Computed values

We ran MACE-MPA-0 (machine-learned potential) on hexagonal intermetallic PtAg$_2$Cu$_3$ in P$\bar{6}$m2 and found that its incompressibility is 124 GPa.